CsK3Au4 (Im-3m) / DFT (r2SCAN) / ΔH_mix relative to CsAu (Pm3̄m) and KAu (Pm3̄m): 24.66 meV per atom
CsKAu₂ (P4/mmm) / DFT (PBEsol) / ΔH_mix relative to CsAu (Pm3̄m) and KAu (Pm3̄m): 21.66 meV per atom